r²SCAN+D3(BJ) predicts that monoclinic Cu2VTeS3 in Cm has a lowest zone-centre optic mode frequency (negative when imaginary) of 77.49 cm⁻¹.

DFT-r2SCAN predicts that rhombohedral PtNi3O6 in R3 ((0001) biaxial strain, ε∥ = +3%, ε⊥ = 0) has a lowest zone-centre optic mode frequency (negative when imaginary) of 161.7 cm⁻¹.

DFT-r2SCAN predicts that tetragonal Al6PAs5 in P-4m2 has a lowest zone-centre optic mode frequency (negative when imaginary) of 69.43 cm⁻¹, an average lattice thermal conductivity at 300 K of 57.65 W m-1 K-1, a κ_lat ⊥ c at 300 K of 66.01 W m-1 K-1, a c-axis component of the lattice thermal conductivity tensor at 300 K of 40.92 W m-1 K-1 and a κl,avg (300 K, no isotope scattering) of 57.65 W m-1 K-1.

DFT-r2SCAN gives Pb5S2Se3 in R-3m a lowest zone-centre optic mode frequency (negative when imaginary) of 22.48 cm⁻¹.

DFT-r2SCAN predicts that tetragonal ordered Cs1.5Rb0.5Se in P-4m2 (under 0.5 GPa pressure) has a lowest zone-centre optic mode frequency (negative when imaginary) of 41.83 cm⁻¹, a mean high-frequency relative permittivity of 3.301, a n_avg (long-wavelength limit, mean over directions) of 1.817 and a birefringence (ne − no) of 0.001.

PET-OMat-S (machine-learned potential) predicts that tetragonal Cu2CdO4 in I41/amd has a lowest zone-centre optic mode frequency (negative when imaginary) of 40.50 cm⁻¹.

DFT-PBEsol predicts that tetragonal ZrZnAl2 in P4/mmm (under 1.5 GPa pressure) has a lowest zone-centre optic mode frequency (negative when imaginary) of 140.9 cm⁻¹.

DFT-HSE06 gives Pb4MgS5 in R-3m (at 0.5 GPa) a lowest zone-centre optic mode frequency (negative when imaginary) of 32.71 cm⁻¹.

DFT-PBEsol gives tetragonal CuGaSnSe4 in I-4 (cell parameters taken from CuAlSnSe4) a lowest zone-centre optic mode frequency (negative when imaginary) of 66.19 cm⁻¹.

MACE-MPA-0 (machine-learned potential) gives Na2K3Br5 in C2/m a lowest zone-centre optic mode frequency (negative when imaginary) of 36.42 cm⁻¹.

DFT-PBEsol predicts that orthorhombic KNbS3 in Amm2 has a lowest zone-centre optic mode frequency (negative when imaginary) of 79.91 cm⁻¹.

PET-MAD-S 1.6 (machine-learned potential) predicts that TaCuGaAl in Pmmm has a lowest zone-centre optic mode frequency (negative when imaginary) of 105.0 cm⁻¹.

Experiment gives unstrained Ta2O5 (phase not stated) an electronic permittivity of 4.84 (from refractive index squared) and a refractive index of 2.28 (at 400 nm). DFT-PBEsol predicts that B-tantalum(V) oxide (biaxial ε∥ = -0.5%, (001) plane) has a lowest zone-centre optic mode frequency (negative when imaginary) of 81.55 cm⁻¹, a mean high-frequency relative permittivity of 5.655 and a n_avg (long-wavelength limit, mean over directions) of 2.378.

DFT-PBEsol gives tetragonal Hf5Cd in P4/mmm a lowest zone-centre optic mode frequency (negative when imaginary) of 51.90 cm⁻¹.

In experiments on ZrS2 (P-3m1), the thermal conductivity is 2.22 W/(m K). DFT-r2SCAN predicts that tetragonal zirconium(IV) sulfide in I4/m has a lowest zone-centre optic mode frequency (negative when imaginary) of 61.47 cm⁻¹, an average lattice thermal conductivity at 300 K of 3.415 W m-1 K-1, a κ_lat ⊥ c at 300 K of 2.222 W m-1 K-1, a c-axis component of the lattice thermal conductivity tensor at 300 K of 5.803 W m-1 K-1 and a κl,avg (300 K, no isotope scattering) of 3.436 W m-1 K-1.

DFT-r2SCAN predicts that tetragonal ordered Zr0.5Ti0.5NiGe2 in P4mm has a lowest zone-centre optic mode frequency (negative when imaginary) of 96.01 cm⁻¹.

DFT-PBEsol gives trigonal Al3PAsSb in P3m1 (biaxial ε∥ = +1.6%, (11-20) plane) a lowest zone-centre optic mode frequency (negative when imaginary) of 53.15 cm⁻¹, an average lattice thermal conductivity at 300 K of 26.34 W m-1 K-1, a κ_lat ⊥ c at 300 K of 30.39 W m-1 K-1, a c-axis component of the lattice thermal conductivity tensor at 300 K of 18.26 W m-1 K-1 and a κl,avg (300 K, no isotope scattering) of 26.70 W m-1 K-1.

PET-MAD-S 1.6+D3(BJ) (machine-learned potential) predicts that La4Se3SAt4 in Cm has a lowest zone-centre optic mode frequency (negative when imaginary) of 32.79 cm⁻¹.

DFT-r2SCAN gives cubic LuRu3B in Pm-3m (cell parameters taken from HfRu3B) a lowest zone-centre optic mode frequency (negative when imaginary) of -43.42 cm⁻¹.

DFT-r2SCAN predicts that tetragonal Sr4Sb2O in I4mm (cell parameters taken from Sr4Bi2O) has a lowest zone-centre optic mode frequency (negative when imaginary) of 67.67 cm⁻¹, a mean high-frequency relative permittivity of 7.106 and a n_avg (long-wavelength limit, mean over directions) of 2.666.

MACE-MPA-0 (machine-learned potential) predicts that tetragonal Sc4CNO2 in I4/mmm has a lowest zone-centre optic mode frequency (negative when imaginary) of 214.2 cm⁻¹.

EAM (force field) gives tetragonal Ni5Ag in P4/mmm a lowest zone-centre optic mode frequency (negative when imaginary) of 70.95 cm⁻¹.

DFT-r2SCAN predicts that ZnCN2 in I-42d (-1% uniaxial strain along [110]) has a lowest zone-centre optic mode frequency (negative when imaginary) of 56.98 cm⁻¹, a mean high-frequency relative permittivity of 3.480 and a n_avg (long-wavelength limit, mean over directions) of 1.865.

DFT-PBEsol predicts that monoclinic Rb2HOBr in P21/m (uniaxial strain ε = -0.5% along [001]) has a lowest zone-centre optic mode frequency (negative when imaginary) of 33.87 cm⁻¹, a mean high-frequency relative permittivity of 2.610 and a n_avg (long-wavelength limit, mean over directions) of 1.616.